DFT results

AuGeP in C2 by r2SCAN meta-GGA → 46 component of the elastic stiffness tensor in Voigt notation -13.2 GPa